According to DFT-r2SCAN, AgLiCl₂ (Pmn2₁) has a volume per atom of 23 A^3/atom. According to DFT-PBEsol, Fe7Co (P2/m) (-2% uniaxial strain along [010]) has an a-axis lattice constant of 2.431 Å, a b of 3.870 Å, a lattice parameter c of 9.237 Å, a crystal density of 8.623 g/cm³, a ⟨dNN⟩ of 2.394 Å and a shortest Co nearest-neighbour distance of 2.394 Å. According to PET-OMAD-S (machine-learned potential), beta-Ge3N4 (P63/m) (+0.5% biaxial strain in the (0001) plane) has a volume per atom of 12 A^3/atom. According to DFT-PBE, HfZrO4 (Pmmn) (-0.8% biaxial strain in the (001) plane) has an a-axis lattice constant of 3.576 Å, a b of 3.577 Å, a lattice parameter c of 10.55 Å, a crystal density of 8.215 g/cm³, a ⟨dNN⟩ of 2.064 Å and a shortest O nearest-neighbour distance of 2.058 Å. According to PET-OMat-S+D3(BJ) (machine-learned potential), BiPSeTe₂ (R3m) has a C44 of 26.04 GPa. At the DFT-PBEsol level, 2H-aluminium nitride shows a mh* (harmonic average over directions) of 0.656 m0. According to r²SCAN+D3(BJ), Ga₄In₄SSe₇ (P3m1) has a volume per atom of 27 A^3/atom. At the DFT (LDA) level, Ge2SbGaTe5 (P3m1) shows a formation energy from the elements of -0.1 eV atom⁻¹.